amorphous In-Ga-Zn-O (In:Ga:Zn = 1:3:6), O atom (bonded to 2 Ga and 1 Zn; 3.79 Å from the defect) at interstitial H (charge -1; as H on metal; nearest metals Zn at 1.7 Å, Ga at 1.9 Å, Zn at 2.1 Å, Ga at 2.4 Å and Zn at 2.9 Å) by DFT (r2SCAN) (remark: not checked against measurements; a learned potential made the glass; usually not the lowest form at this charge; without the cell's charged background, about 0.2 eV higher per unit of positive charge; with the core hole its sign may differ) => initial-state O 1s core-level binding energy shift relative to the O average in the defect-free film 0.10 eV, O 1s BE shift (initial state only, same atom, defective minus pristine) -0.21 eV
gas-phase oxidative addition Ru(acac)2(CO) + CH3CH2I → Ru(C2H5)(acac)2I(CO), acac: acetylacetonate by ωB97M-V//ωB97X-D3(BJ) (remark: this method missed its lab check on activation energies; part of the path wasn't followed, so the barrier may be higher; backside and radical paths weren't searched) => singlet TS enthalpy relative to isolated reactants (T = 298 K) 85.9 kJ mol⁻¹
ZnSnO$_3$ (amorphous), reaction Zn-O + NH3 → Zn-NH2 + H-O of one molecule with one Zn-O bond, at one 1.92 Å bond picked for a low transition state, with the attacked Zn bonded to 4 O, and the leaving O to 2 Zn and 1 Sn at angles of 123° and 125° to the bond by r2SCAN+rVV10 (remark: barely checked against measurements; a learned potential made the glass; other bonds change too; probably about 0.2 eV too low, to judge by coupled cluster on molecules; the search is unsure in glasses with a metal; the attacked bond doesn't fully break) => saddle-point energy (isolated molecule + pristine glass taken as zero) 0.85 eV
wurtzite GaN [No. 186], nearest-neighbor $\mathrm{As_{N}}$–$\mathrm{Fe_{Ga}}$ pair, charge +2, spin 5/2, about Cs symmetry, nucleus: Fe with 3 N at 1.91 Å and 1 As at 2.32 Å, part of the defect and with the most spin by DD-PBE0 on HSE06 geometries (remark: a state with opposed spins is lower; not HSE06's ground state) => ∫(ρ↑ − ρ↓) dV over the atom's Voronoi cell 3.549 electrons
amorphous In-Ga-Zn oxide (In:Ga:Zn = 1:3:2), Zn atom (bonded to 4 O; 2.77 Å from the defect) at an O vacancy with one H 3.9 Å away (charge -1; as H on metal; the missing O was bonded to 1 Ga and 3 Zn; the metals nearest to the vacant site are Ga at 1.6 Å, Zn at 1.6 Å, Ga at 2.0 Å, Ga at 3.2 Å and Ga at 3.3 Å) by HSE06 on r2SCAN geometries (remark: such values missed their lab check; a learned potential made the glass; it may ionize in a larger cell; metals trap two of the electrons, and in HSE06 such forms are almost never as stable as charge +1) => ⁶⁷Zn quadrupole coupling C_Q (eQV_zz/h) -22.4 MHz
adsorbed SiH$_3$Cl on Si-terminated Mo$_3$Si(110) carrying 8.9 pre-adsorbed Cl per nm², 1.35 nm² cell by optB88-vdW//rev-vdW-DF2 (remark: the same calculation in rev-vdW-DF2 missed its lab check on clean surfaces; it binds differently on the clean surface) => change in adsorption energy relative to the clean surface (positive = weaker binding) 1.14 eV
Si$_{0.5}$Ge$_{0.5}$(100)-(2×1):H (one H per dimer atom), etch step (*Ge)(*GeH)(*Si)SiH → the surface without it + SiH2(g) (SiH2 leaving, with its neighbour's H), at the Si that starts bonded to H at 1.49, Si at 2.36, Ge at 2.40 and Ge at 2.45 Å, whose 2.40 Å bond breaks, whose 2.36 Å bond breaks, whose 2.45 Å bond breaks, 1.22 nm² cell by r2SCAN+rVV10 (remark: for the first to leave a perfect terrace; one random arrangement of the alloy; other bonds change too) => zero point correction to the reaction energy (separated products) -0.18 eV
monoclinic ZrO2 [P21/c], Ru on Zr's site, charge -1, spin 1/2, about C1 symmetry, nucleus: O with 3 Zr at 2.14 to 2.26 Å and 1 Ru at 2.16 Å, 2.16 Å from the atom with the most spin by hybrid DFT (HSE06) => local p-channel spin population (PAW-sphere projection) 0.011 electrons